Calculated properties

At the r²SCAN level, orthorhombic Cs2Pt(CN)4 (Imma, No. 74) shows an avg. Bader vol. (Cs) of 37.0 Å3, an avg. Bader vol. (Pt) of 23.8 Å3, an avg. Bader vol. (C) of 11.7 Å3 and an avg. Bader vol. (N) of 22.8 Å3.
At the r²SCAN level, orthorhombic Na3Gd(CO3)3 (Ama2, No. 40) shows an avg. Bader vol. (Na) of 8.2 Å3, an avg. Bader vol. (Gd) of 13.8 Å3, an avg. Bader vol. (C) of 3.4 Å3 and an avg. Bader vol. (O) of 15.3 Å3.
According to r²SCAN+U, triclinic RbPuGe2Cl8 (P-1, No. 2) has an avg. Bader vol. (Rb) of 28.8 Å3, an avg. Bader vol. (Pu) of 20.9 Å3, an avg. Bader vol. (Ge) of 21.3 Å3 and an avg. Bader vol. (Cl) of 33.9 Å3.
According to r²SCAN, orthorhombic CeIr2B2 (Fddd, No. 70) has an avg. Bader vol. (Ce) of 19.4 Å3, an avg. Bader vol. (Ir) of 19.4 Å3 and an avg. Bader vol. (B) of 8.5 Å3.
According to r²SCAN+rVV10, tetragonal NpTe2 (P4/nmm, No. 129) has an avg. Bader vol. (Np) of 22.6 Å3 and an avg. Bader vol. (Te) of 33.6 Å3.
At the r²SCAN+U level, CoF3 (C2/c) shows an avg. Bader vol. (Co) of 7.1 Å3 and an avg. Bader vol. (F) of 13.6 Å3.
At the r²SCAN level, tetragonal La2Pt4CuAs3 (P-4m2, No. 115) shows an avg. Bader vol. (La) of 21.0 Å3, an avg. Bader vol. (Pt) of 21.5 Å3, an avg. Bader vol. (Cu) of 13.1 Å3 and an avg. Bader vol. (As) of 17.3 Å3.
At the r²SCAN level, hexagonal TiAuGa (P6_3/mmc, No. 194) shows an avg. Bader vol. (Ti) of 11.2 Å3, an avg. Bader vol. (Au) of 23.4 Å3 and an avg. Bader vol. (Ga) of 14.6 Å3.